{"formula": "MoHfN₂(100) surface", "sg": "Pnma, orthorhombic", "case": "d_slab = 10.9 Å", "xc": "HSE", "density of states within about 0.2 eV of the Fermi level [states/eV per atom]": 0.247}